r2SCAN meta-GGA gives Mg on Cd's site in zinc-blende CdS (space group F-43m) a d$_{min}$(Mg–S), q = 0 of 2.45 angstrom and an off-center displacement of Mg (charge state 0) of 0.02 angstrom.